[DFT-PBE] Cd5HgS3TeSe2 in Pm: mixing enthalpy with respect to Pm Cd5HgS3Te3 and Pm Cd5HgS3Se3 = 1.355 meV/atom